First-principles data

| Compound | Space group | Case | Method | Result |
|---|---|---|---|---|
| Ca3In2S4 | P-3m1 | (0001) surface plane | r²SCAN+rVV10 | E_vac − E_VBM 5.70 eV |
| Li6Cu4MgZn4Si5S20 | I-4 | - | r²SCAN | V/N 18.8 Å³/atom |
| Cs2Pt2In | Ibam | (010) surface plane | r²SCAN+rVV10 | surface energy γ 0.28 J m⁻² |
| Se2S | C2 | - | r²SCAN | ΔH_f 0.04 eV per atom |
| SrV6O15 | P1 | - | r²SCAN+U | calculated E_gap 0.47 eV |
| PrNiGe3 | Cmmm | - | r²SCAN | ρ_calc 7.33 g cm⁻³; energy above the convex hull of competing phases 7 meV/atom; electronic DOS g(E_F) 0.27 per eV per atom |
| La5ON4 | I4/m | - | PBEsol | bulk modulus B_0 136 GPa |
| MgCd2BeTe4 | I-4 | - | PBEsol | bulk modulus B_0 44 GPa |